Simulation summary

(010)-oriented CoPS surface [P2_1/c, #14], film 5.3 angstroms in thickness | SG4 | ionization potential 4.85 eV
YMoN3 [Ama2], (100) surface, 11.2 Å film | DFT (PBEsol) | ionization potential 4.53 eV
Cd2Zn3S3Se2 [Imm2], (100) surface, 4.0 Å film | DFT (r2SCAN) | ionization potential 6.04 eV
OsRuP4 [P2/m], (110) surface, 5.0 Å film | DFT (r2SCAN) | ionization potential 4.81 eV